Simulation summary

Formula; Space group; Case; Theory; Result
Ag5NBr2; R-3m; -; GGA-PBEsol; average volume per atom 19.8 Å3/atom
Na2TaNbO6; P4/mmm; +3.38% shear strain between [001] and [100]; PET-OMAD-S (machine-learned potential); "total energy per atom referenced to zero strain 3.156 meV atom⁻¹; stress in shear 2.438 GPa"
SnSiO4; P2; -; GGA-PBE; "a 5.853 Å; b-axis length 5.144 Å; c-axis lattice parameter 9.484 Å; density ρ 3.679 g/cm³; mean NN distance 1.724 Å; cell angle beta (conventional cell) 91.58 °"
eta-Hf3N2; -; under biaxial strain of +1% in the (0001) plane; r²SCAN; (0001) out-of-plane strain -0.582 %